Simulation summary

FeCo5Al4 (space group P4/mmm); r²SCAN; largest site-resolved magnetic moment: 3.04 Bohr magnetons; saturation magnetisation μ_0M_s: 0.57 T; abs((N_↑ − N_↓)/(N_↑ + N_↓)) at E$_{F}$: 50 %; energy gain of the FM state over the most stable alternative spin configuration: 8 meV per magnetic atom
La2MnTiO6 (space group P21/c), temperature: 300; HSE (remark: without scattering by spins); largest eigenvalue of the κ$_{l}$ tensor at room temperature (HSE06 + BTE): 3.73 W/m-K; mean phonon thermal conductivity κ$_{ph}$ at room temperature for isotopically pure material (Boltzmann transport, HSE06): 3.35 W/m-K; a-axis lattice thermal conductivity at room temperature (BTE, HSE06): 3.63 W/m-K; HSE06 phonon thermal conductivity in the b direction at room temperature from Boltzmann transport theory: 2.75 W/m-K; HSE06 lattice thermal conductivity κ$_{lat}$ in the c direction at room temperature from the phonon Boltzmann equation: 3.73 W/m-K
Ba3Zr2O7 (space group I4/mmm); DD-RSH-CAM with spin-orbit coupling; computed band gap: 5.93 eV
(211) Rh$_{8}$Ru surface (space group I4/mmm, #139); r²SCAN; E$_{surf}$: 2.63 J m⁻²
Mo$_{2}$ZrO$_{8}$ (space group Pmn2$_{1}$, #31); HSE; computed band gap: 4.61 eV
spinel Cr$_{2}$CdS$_{4}$; time-dependent r²SCAN; position of the main maximum of −Im(1/ε) in TD-DFT: 20.8 eV
Cu2AlBSe4 (space group I-4); derived from AMSET without the carriers' screening of phonons (r²SCAN's bands fitted to HSE06's, with spin-orbit coupling), and from the phonons' Boltzmann equation (r²SCAN); p-type zT_max at 600 K with κ$_{lat}$ extrapolated from 300 K: 0.336
Cs2AgSbCl6 double perovskite (space group Fm-3m); r²SCAN+rVV10; shear modulus μ: 12 GPa; E: 33 GPa
CuCdAlTe3 (space group Cm); r²SCAN+rVV10; E$_{f}$: -0.42 eV atom⁻¹
LiBS$_{3}$ (space group P2$_{1}$/c, #14); r²SCAN+rVV10; shear modulus μ: 15 GPa; E: 38 GPa
In$_{3}$Sc$_{3}$Se$_{7}$ (space group P2$_{1}$/m, #11), temperature: 300, mass of: Sc, mass: 114.8; Boltzmann equation in PET-MAD, on a structure that the potential relaxed and DFT didn't, with Sc's mass set to 114.8; average lattice thermal conductivity at room temperature from the Boltzmann transport equation (machine-learned potential, mass of one element changed): 0.91 W/m-K; lattice thermal conductivity along the most conductive direction at room temperature from the Boltzmann transport equation (machine-learned potential, atomic mass of one element changed): 1.51 W/m-K; lattice thermal conductivity along the least conductive direction at room temperature (BTE, machine-learned potential, atomic mass of one element changed): 0.50 W/m-K; κ$_{lat}$ anisotropy (max/min) at room temperature from the phonon BTE using an ML potential, with mass substitution on one element: 3.02; isotopically pure κ$_{lat}$ at room temperature (orientational average, phonon BTE, machine-learned force field, mass substitution on one element): 0.92 W/m-K; average fractional linewidth Γ/ω at room temperature from the ML-potential phonon BTE with a fictitious mass for one atomic species: 2.70 %
Ni$_{2}$MgGe$_{2}$ (space group I4/mmm, #139); r²SCAN; volume: 15.1 Å^3/atom
PbCa$_{2}$SiN$_{4}$ (space group I-42m, #121); Boltzmann equation in r²SCAN (remark: without scattering by electrons); κ$_{l}$,avg (300 K, phonon BTE, r2SCAN): 10.70 W/m-K
NiTeO$_{4}$ (space group P2$_{1}$/c, #14); Boltzmann equation in r²SCAN+U (remark: without scattering by spins); ratio of κ$_{ph}$ along the most conductive direction to that along the least conductive (300 K, Boltzmann equation, r²SCAN+U): 1.63; lattice thermal conductivity along the least conductive direction at room temperature (BTE, r2SCAN+U): 15.82 W/m-K; mean phonon thermal conductivity κ$_{ph}$ at room temperature calculated using r2SCAN with a Hubbard U correction: 19.5 W/m-K
(110) In$_{6}$Mg$_{6}$La surface (space group Immm, #71); r²SCAN; E$_{surf}$: 0.72 J m⁻²
Ga$_{4}$Fe$_{3}$ (space group C2/m, #12); r²SCAN; smallest principal value of the plasma frequency tensor: 1.25 eV; free-carrier plasma frequency along the direction where it is highest: 1.71 eV; ω$_{p}$,a: 1.49 eV; plasma frequency along the b axis: 1.71 eV; plasma energy along the c direction: 1.25 eV; root mean square Fermi velocity: 1.79 10⁵ m/s